Calculated properties

NbCrPt₆ intermetallic (P4/mmm) | GGA-PBEsol | ρ_calc 18.23 g/cc | average nearest-neighbour interatomic distance 2.761 Å | unit-cell edge length a 3.917 Å | c lattice constant 7.809 Å | Nb-site bond length averaged over the 12 nearest neighbours 2.762 Å
SnC8Si3 (P3m1) | GGA-PBEsol | ρ_calc 4.299 g/cc | average nearest-neighbour interatomic distance 1.739 Å | unit-cell edge length a 2.783 Å | c lattice constant 17.22 Å | C-site bond length averaged over the 4 nearest neighbours 1.725 Å
AuHgGa2 (Cmcm) | r²SCAN | ρ_calc 11.34 g/cc | average nearest-neighbour interatomic distance 2.737 Å | unit-cell edge length a 3.990 Å | b lattice parameter 9.857 Å | c lattice constant 7.995 Å | Hg-site bond length averaged over the 13 nearest neighbours 3.159 Å
C₂₄H₁₅F₆O₈SbS₈ (P1̄) | HSE06+D3 | ρ_calc 2.063 g/cc | average nearest-neighbour interatomic distance 1.344 Å | unit-cell edge length a 7.200 Å | b lattice parameter 10.66 Å | c lattice constant 10.89 Å | Sb-site bond length averaged over the 6 nearest neighbours 1.897 Å
iron platinum oxide FePtO₃ (R3̄) | r²SCAN (remark: not the ground state) | ρ_calc 9.088 g/cc | average nearest-neighbour interatomic distance 2.004 Å | unit-cell edge length a 5.226 Å | c lattice constant 13.86 Å | Fe-site bond length averaged over the 6 nearest neighbours 2.091 Å
AsOF (P2₁), started as P1 | rev-vdW-DF2 | ρ_calc 3.693 g/cc | average nearest-neighbour interatomic distance 1.815 Å | unit-cell edge length a 4.002 Å | b lattice parameter 4.408 Å | c lattice constant 5.633 Å | β angle of the conventional unit cell 95.86 °
hafnium antimonide HfSb (P6₃/mmc) | r²SCAN | ρ_calc 10.30 g/cc | average nearest-neighbour interatomic distance 2.870 Å | unit-cell edge length a 4.102 Å | c lattice constant 13.28 Å | Sb-site bond length averaged over the 6 nearest neighbours 2.893 Å
manganese platinum bismuth oxide MnPtBi₂O₈ (Cmmm) | GGA-PBEsol | ρ_calc 8.805 g/cc | average nearest-neighbour interatomic distance 1.976 Å | unit-cell edge length a 6.766 Å | b lattice parameter 6.824 Å | c lattice constant 6.502 Å | Mn-site bond length averaged over the 6 nearest neighbours 1.928 Å
WCo₁₂ intermetallic (Im3̄) | GGA-PBEsol | ρ_calc 10.21 g/cc | average nearest-neighbour interatomic distance 2.384 Å | unit-cell edge length a 6.619 Å | Co-site bond length averaged over the 11 nearest neighbours 2.481 Å
ZrV₃Rh₁₂ intermetallic (Im3̄m) | r²SCAN | ρ_calc 11.02 g/cc | average nearest-neighbour interatomic distance 2.653 Å | unit-cell edge length a 7.639 Å | Zr-site bond length averaged over the 12 nearest neighbours 2.756 Å
In₂B₂N₃As (P3m1) | r2SCAN+rVV10 | ρ_calc 4.911 g/cc | average nearest-neighbour interatomic distance 1.927 Å | unit-cell edge length a 2.711 Å | c lattice constant 19.56 Å | mean first-shell distance at the In site 2.922 Å
tantalum molybdenum chromium carbide TaMoCr₂C₂ (Pm) | r²SCAN | ρ_calc 9.795 g/cc | average nearest-neighbour interatomic distance 2.026 Å | unit-cell edge length a 4.614 Å | b lattice parameter 2.943 Å | c lattice constant 5.073 Å | β angle of the conventional unit cell 94.80 °
Fe3Ge (Pm-3m) | GGA-PBEsol | ρ_calc 8.663 g/cc | average nearest-neighbour interatomic distance 2.534 Å | unit-cell edge length a 3.584 Å | Fe-site bond length averaged over the 12 nearest neighbours 2.534 Å; vs lab value: a = 3.66 Å (cubic L1_2 (ε1))
MgZrO₃ (magnesium zirconium trioxide) (P4mm) | r²SCAN | ρ_calc 3.842 g/cc | average nearest-neighbour interatomic distance 2.010 Å | unit-cell edge length a 3.928 Å | c lattice constant 4.580 Å | Zr-site bond length averaged over the 5 nearest neighbours 2.034 Å
B₃AsSb₂ (Cm) | GGA-PBEsol | ρ_calc 5.883 g/cc | average nearest-neighbour interatomic distance 2.055 Å | unit-cell edge length a 6.655 Å | b lattice parameter 3.744 Å | c lattice constant 8.001 Å | β angle of the conventional unit cell 96.52 °
CuAg3Au3In3 (P3m1) | GGA-PBEsol | ρ_calc 11.35 g/cc | average nearest-neighbour interatomic distance 2.694 Å | unit-cell edge length a 4.476 Å | c lattice constant 11.15 Å | Ag-site bond length averaged over the 11 nearest neighbours 2.911 Å